[RPBE ΔSCF on r²SCAN+rVV10 geometries] bare (0001)-oriented ruthenium surface, surface Ru atom (bonded to 9 Ru, and to 2 C and Hf of the adsorbate; 0.1 Å above the adsorbate-free surface's top heavy atom) beside intact adsorbed HfCp2Me2, coverage 0.99 per nm² (remark: its lab check passed, but had no case like this; partly dissociated, with a bond stretched by over 18%): Ru 3d5/2 core-level binding energy relative to E_F (calibrated against one experimental peak) = 279.75 eV, Ru 3d5/2 relative binding energy (substrate line set to zero) = -0.24 eV